DFT results

HISS gives Sr5Au2Ga (space group Fmmm) a mean density of states in a window of roughly ±0.4 eV centred on E<sub>F</sub> of 0.591 states/eV per atom.

DFT (r2SCAN) gives InPd<sub>2</sub>La<sub>2</sub> (space group P4/mbm, no. 127) a V/N of 24.9 Å³ per atom.

vdW-DF-cx gives a substitutional lead impurity at the hafnium site (Pb<sub>Hf</sub>) in Zr<sub>3</sub>HfN<sub>4</sub> (space group P-6m2, no. 187) (1 in every 4 substituted) a mean density of states in a window of roughly ±0.4 eV centred on E<sub>F</sub> of 0.280 states/eV per atom.

MS1 predicts that a (001) slab of SnNi<sub>5</sub>As<sub>2</sub> (about 11 Å thick, orientation given in the ordered crystal's axes, with bismuth in place of the outermost arsenic) has a mean density of states in a window of roughly ±0.2 eV centred on E<sub>F</sub> of 0.591 states/eV per atom.

SevenNet-l3i5 (machine-learned potential) gives Ru substituting for Ir (next to 1 Au and 6 La) in La6Ir2CoAu (space group R3) (1 in 6) a substitution energy of 1.11 eV.

HSE06+D3(BJ) gives a sheet of RuInI6 (space group C2) (1 layer) a computed energy gap of 1.29 eV.

hybrid DFT (HSE06) gives a (101) slab of Ir<sub>2</sub>Ti<sub>2</sub>Mg (about 11 Å thick, orientation given in the ordered crystal's axes, with cobalt in place of the outermost iridium) a mean density of states in a window of roughly ±0.2 eV centred on E<sub>F</sub> of 0.487 states/eV per atom.

hybrid DFT (HSE06) predicts that a (100)-oriented Cu<sub>7</sub>Ag surface (space group I4/mmm, no. 139) (film thickness 7.3 Å) has a mean density of states in a window of roughly ±0.2 eV centred on E<sub>F</sub> of 0.232 states/eV per atom.